Calculated properties

With r²SCAN+U, we obtain for monoclinic Ni2Si(P2O7)2 [C2/c] a calculated band gap of 4.46 eV. Calculations on a random alloy of LuV0.25Mn0.75O3 [Pnma] with DFT-HSE06 yield a calculated band gap of 1.57 eV. With DFT-HSE06, we obtain for a disordered solid solution of Sr0.625Ca0.375V3O7 [Pnma] a calculated band gap of 3.79 eV. With DFT-r2SCAN, we obtain for monoclinic TiAs2O7 [C2/c] a calculated band gap of 3.28 eV.